DFT results

Task: estimate the rVV10 result for C6H2Cl2O4 [P2_1/c] (-1% biaxial strain in the (001) plane).
Answer: calculated minimum direct energy gap 0.865 eV

Task: estimate the DFT (PBEsol) result for Ca4N2Se [Cmcm] (at 20 GPa).
Answer: calculated minimum direct energy gap 1.139 eV

Q: What does rSCAN give for post-aragonite calcium carbonate (at 2 GPa)?
A: The calculated minimum direct energy gap is 5.066 eV.

Q: What does LAK give for CdCs4As2 [R-3m]?
A: The calculated minimum direct energy gap is 1.032 eV.

Q: What does hybrid DFT (HSE06) give for PtRbCsC2 [P3m1]?
A: The calculated minimum direct energy gap is 1.936 eV.

Q: What does hybrid DFT (HSE06) give for In2Al4PSb5 [Cm] (-3.6% biaxial strain in the (001) plane)?
A: The calculated minimum direct energy gap is 1.027 eV and the average in-plane stress (tensile positive) is -4.846 GPa.

Task: estimate the DFT (PBEsol) result for TaGaCa4O8 [Cmmm].
Answer: calculated minimum direct energy gap 3.708 eV

Task: estimate the evGW@r²SCAN result for Zr2Cu4Te5S [Cm] (+3% biaxial strain in the (001) plane).
Answer: calculated minimum direct energy gap 0.958 eV

Q: What does hybrid DFT (HSE06) give for ZrK2Br5Cl [I4mm] (on the lattice of Rb2ZrBr5Cl)?
A: The calculated minimum direct energy gap is 3.939 eV.

Task: estimate the hybrid DFT (HSE06) result for boron monoselenide [Fmm2].
Answer: calculated minimum direct energy gap 3.935 eV and median of the energy distribution of optical transitions 7.156 eV

Q: What does DFT (r2SCAN) give for Ga6InP3As4 [R3m] (+2% biaxial strain in the (0001) plane)?
A: The calculated minimum direct energy gap is 0.865 eV.

Q: What does RS-DDH give for Sr2PI [R-3m]?
A: The calculated minimum direct energy gap is 2.894 eV.